DFT results

* Si(100)-(2×1):H,OH with one of each on every dimer and all OH along the same edge of the row, surface Si atom (bonded to O and 2 Si, and to O of the adsorbate; 1.4 Å below the adsorbate-free surface's top heavy atom) beside reacted MeSO3H (split into CH4O2S (with no bond to the surface) and O (on Si)), surface coverage 0.85 nm⁻²: r2SCAN on r2SCAN+rVV10 geometries (remark: other products may be lower) initial-state Bader charge of Si (no core hole) 1.71 e, atoms-in-molecules (AIM) charge on Si with the core vacancy present and its charge counted 0.90 e
* Si2N2O (space group Cmc21), vacancy of N next to interstitial H, charge -2: r2SCAN Bader atomic charge at a single Si site (distance to defect centre: 3.3 Å) 3.11 e, Bader atomic charge at a single N site (distance to defect centre: 3.5 Å) -2.32 e
* clean NiSi(010) slab (Miller indices referred to the Pnma cell with b shortest), surface Si atom (bonded to 4 Ni and Si, and to O of the adsorbate; level with the adsorbate-free surface's top heavy atom) beside intact adsorbed MoOCl4, surface coverage 0.89 nm⁻²: r2SCAN on r2SCAN+rVV10 geometries (remark: the thin slab distorts; the surface is metastable, as it has a lower form; at best metastable, as a reacted form is lower) initial-state Bader charge of Si (no core hole) 1.02 e, atoms-in-molecules (AIM) charge on Si with the core vacancy present and its charge counted 0.37 e
* bare CoSi2(111), ending in a Si-Co-Si trilayer, surface Si atom (bonded to H, 3 Co and 3 Si, and to Si of the adsorbate; 0.1 Å below the adsorbate-free surface's top heavy atom) beside reacted SiHCl3 (split into Cl2Si (on Co and Si), H (on Si) and Cl (on Co and Si)), coverage 0.91 per nm²: r2SCAN on r2SCAN+rVV10 geometries (remark: other products may be lower) initial-state Bader charge of Si (no core hole) 0.92 e, atoms-in-molecules (AIM) charge on Si with the core vacancy present and its charge counted -0.14 e
* pristine (-111) facet of m-HfO2, Si atom (in C3H9Si; bonded to 3 C, and to O of the surface) of the adsorbed product of the step SiMe3Cl → SiMe3* + Cl*, surface coverage 0.76 nm⁻²: r2SCAN on r2SCAN+rVV10 geometries (remark: the product may have lower forms) initial-state Bader charge of Si (no core hole) 2.90 e, atoms-in-molecules (AIM) charge on Si with the core vacancy present and its charge counted 2.21 e, increase in the adsorbate's Bader electron population with the core hole (an overestimate of the charge transfer) 0.25
* bare (110)-oriented molybdenum surface, Si atom (in SiH2; bonded to 2 H, and to 4 Mo of the surface) of the adsorbed product of the step SiH3* → SiH2* + H* (earlier: SiH4 dissociates at its bond to H), surface coverage 0.89 nm⁻²: r2SCAN on r2SCAN+rVV10 geometries (remark: the product may have lower forms) initial-state Bader charge of Si (no core hole) 0.72 e, atoms-in-molecules (AIM) charge on Si with the core vacancy present and its charge counted -0.10 e, increase in the adsorbate's Bader electron population with the core hole (an overestimate of the charge transfer) 1.20
* beta-Si3N4 (space group P63/m), C on Si's site next to O on N's site, charge -1, on the N site with 3 Si at 1.73 to 1.74 Å: r2SCAN Bader atomic charge at a single Si site (distance to defect centre: 3.3 Å) 3.07 e, Bader atomic charge at a single Si site (distance to defect centre: 3.5 Å) 3.07 e, Bader atomic charge at a single N site (distance to defect centre: 3.5 Å) -2.31 e, Bader atomic charge at a single N site (distance to defect centre: 3.9 Å) -2.32 e, N Bader charge averaged over 3 atoms located 4.0 Å from the center of the defect -2.32 e, Bader atomic charge at a single N site (distance to defect centre: 4.8 Å) -2.29 e
* clean C54 TiSi2(001) surface, surface Si atom (bonded to 2 Si and 4 Ti, and to B of the adsorbate; level with the adsorbate-free surface's top heavy atom) beside intact adsorbed BF3, surface coverage 0.64 nm⁻²: r2SCAN on r2SCAN+rVV10 geometries (remark: the thin slab distorts; the surface is metastable, as it has a lower form) initial-state Bader charge of Si (no core hole) -0.03 e, atoms-in-molecules (AIM) charge on Si with the core vacancy present and its charge counted -1.04 e
* (2×2)-O/Ru(0001) (0.25 ML, hcp hollow), Si atom (bonded to N and 3 C; one of 2 alike) of intact adsorbed SiMe3(NHSiMe3), surface coverage 0.99 nm⁻²: r2SCAN on r2SCAN+rVV10 geometries (remark: the hole is probably overscreened in this small cell) atoms-in-molecules (AIM) charge on Si with the core vacancy present and its charge counted 2.14 e, increase in the adsorbate's Bader electron population with the core hole (an overestimate of the charge transfer) 0.33
* bare, unpassivated (10-10) AlN, Si atom (in Cl3Si; bonded to 3 Cl, and to N of the surface) of reacted SiCl4 (split into Cl3Si (on Al and N) and Cl (on Al)), surface coverage 1.08 nm⁻²: r2SCAN on r2SCAN+rVV10 geometries (remark: other products may be lower) initial-state Bader charge of Si (no core hole) 2.90 e, atoms-in-molecules (AIM) charge on Si with the core vacancy present and its charge counted 2.37 e, increase in the adsorbate's Bader electron population with the core hole (an overestimate of the charge transfer) 0.46
* H-terminated Si0.5Ge0.5(100)-(2×1) (one H per dimer atom), surface Si atom (bonded to H, Ge and Si, and to C of the adsorbate; 0.1 Å below the adsorbate-free surface's top heavy atom) beside reacted InMe3 (split into CH3In (on Ge) and 2 × CH3 (on Si)), surface coverage 0.82 nm⁻²: r2SCAN on r2SCAN+rVV10 geometries (remark: one random arrangement of the alloy; other products may be lower) initial-state Bader charge of Si (no core hole) 1.40 e, atoms-in-molecules (AIM) charge on Si with the core vacancy present and its charge counted 0.26 e
* (101)-oriented α-cristobalite SiO2 with 4.9 × 10¹⁴ surface F atoms/cm², Si atom (bonded to N and 3 C) of intact adsorbed SiMe3(NMe2), surface coverage 0.61 nm⁻²: r2SCAN on r2SCAN+rVV10 geometries initial-state Bader charge of Si (no core hole) 2.82 e, atoms-in-molecules (AIM) charge on Si with the core vacancy present and its charge counted 2.01 e, increase in the adsorbate's Bader electron population with the core hole (an overestimate of the charge transfer) 0.08
* HfSiO4 (space group I41/amd), vacancy of O next to a vacancy of Si, charge -2: r2SCAN Bader atomic charge at a single Si site (distance to defect centre: 3.3 Å) 3.18 e, Bader atomic charge at a single O site (distance to defect centre: 3.5 Å) -1.49 e, O Bader charge averaged over 2 atoms located 3.7 Å from the center of the defect -1.48 e, Hf Bader charge averaged over 2 atoms located 3.8 Å from the center of the defect 2.67 e, Bader atomic charge at a single O site (distance to defect centre: 4.1 Å) -1.49 e, Bader atomic charge at a single O site (distance to defect centre: 4.5 Å) -1.51 e
* Mo(110)/amorphous SiO2/Mo(110) with an excess of 1.8 O atoms nm⁻², Si atom (bonded to 2 O at 1.64 to 1.65 Å and 4 Mo at 2.55 to 2.98 Å; 2.0 Å into the amorphous SiO2 from the electrode's outer plane) in a stack: r2SCAN (remark: one small model of the interface; the stack has a lower, rebuilt form) ground-state atoms-in-molecules (AIM) charge on Si 1.41 e, number of extra electrons on the core-ionised atom in bands within approximately 1 eV of the Fermi level 0.07
* ordered Hf0.5Zr0.5O2 (space group Pc), pair made of a silicon-on-hafnium substitution and a carbon-on-oxygen substitution (Si_Hf–C_O), polar orthorhombic phase, Hf and Zr in alternate (001) planes, charge -2, on the O site with 2 Hf at 2.13 to 2.25 Å and 2 Zr at 2.13 to 2.26 Å, atom: Si with 3 O at 1.68 to 1.71 Å and 1 C at 1.82 Å, part of the defect: r2SCAN ground-state partial charge on silicon from Bader analysis 2.99 e
* clean a-InGaZnO4 slab, Si atom (bonded to 3 Cl and Si) of intact adsorbed Si2Cl6, surface coverage 0.86 nm⁻²: r2SCAN on r2SCAN+rVV10 geometries (remark: one small patch, and a learned potential made the glass; at best metastable, as a reacted form is lower) initial-state Bader charge of Si (no core hole) 1.66 e, atoms-in-molecules (AIM) charge on Si with the core vacancy present and its charge counted 1.27 e, increase in the adsorbate's Bader electron population with the core hole (an overestimate of the charge transfer) 0.17
* Si atom inserted into amorphous Ta50C25N25, geometry-optimized from the largest cavities, site average: r2SCAN (remark: a learned potential made the glass) Bader charge of Si at rest 0.61 e, volume enclosed by the zero-flux surfaces around Si at its equilibrium site 11.8 Å3, on-site magnetic moment of silicon in its relaxed configuration 0.0 Bohr magnetons, shortest interatomic distance from Si after relaxation 1.87 Å
* 4H-SiC (space group P63mc), Ge on Si's site next to O on C's site, 4H polytype, charge 0, on the Si site with 4 C at 1.89 to 1.90 Å and the C site with 4 Si at 1.89 Å: r2SCAN Bader atomic charge at a single Si site (distance to defect centre: 3.5 Å) 2.78 e, Bader atomic charge at a single C site (distance to defect centre: 3.6 Å) -2.71 e, C Bader charge averaged over 2 atoms located 3.7 Å from the center of the defect -2.79 e, Bader atomic charge at a single Si site (distance to defect centre: 4.2 Å) 2.78 e, Bader atomic charge at a single Si site (distance to defect centre: 4.8 Å) 2.74 e
* bare, unpassivated (110) NiAl, Si atom (bonded to 2 N and 2 C) of intact adsorbed SiMe2(NMe2)2, surface coverage 1.08 nm⁻²: r2SCAN on r2SCAN+rVV10 geometries (remark: the hole is probably overscreened in this small cell) atoms-in-molecules (AIM) charge on Si with the core vacancy present and its charge counted 2.30 e, increase in the adsorbate's Bader electron population with the core hole (an overestimate of the charge transfer) 0.40
* α-Al2O3 (space group R-3c), Ge on Al's site next to Si on Al's site, charge 0, atom: Si with 6 O at 1.82 Å, part of the defect: r2SCAN ground-state partial charge on silicon from Bader analysis 3.23 e
* cubic Y2O3 (space group Ia-3), Si on Y's site next to interstitial O, charge -1, on the Y site with 6 O at 2.25 to 2.33 Å, atom: Si with 4 O at 1.63 to 1.66 Å, part of the defect: r2SCAN ground-state partial charge on silicon from Bader analysis 3.17 e